rev-vdW-DF2 predicts that the band of the rock of CH3 bonded to Si (the highest in wavenumber of 3 such; 3 modes per cell) at the reacting site after the step O-H* + SiMe3(NMe2) → O-SiMe3* + HNMe2 on (2×1)-reconstructed Si(100) surface with each dimer capped by one OH and one H and all OH on the same side of the row (1.2 nm² surface cell) (remark: the product may have lower forms) has an intensity-weighted mean harmonic frequency of 842 1/cm.